DFT results

Q: What does PBE0-D3(BJ)/SMD//B3LYP-D4 with no outer waters give for the complexation equilibrium Cu(H$_2$O)$_4$⁺ + CH$_4$N$_2$S = Cu(CH$_4$N$_2$S)(H$_2$O)$_3$⁺ + H$_2$O in aqueous medium (ligand, in any protonation state: thiourea) (remark: the same calculation in ωB97M-V/SMD missed its lab check; the method's mean absolute error on like measurements is 8.8 log units)?
A: The log stability constant (log₁₀ K) at 25 °C is 9.1.